DFT results

Crystal  Space group  Case  Method  Remark  Result
CrGaO3  R3c  neutral Ga-on-Cr antisite, 40-atom cell  HSE06 hybrid DFT  -  calculated largest eigenvalue gap in the neighborhood of the Fermi level 4.397 eV; calculated E<sub>gap</sub> (HOMO-LUMO) 4.397 eV; cell spin magnetic moment 21 μB; largest on-site spin moment 2.900 μB
In<sub>2</sub>GaAl<sub>2</sub>P<sub>5</sub>  Cm  (010) facet, thickness t = 7.9 Å  WC  doubtful: it includes the strain energy of another functional's geometry  surface energy γ 0.84 J/m²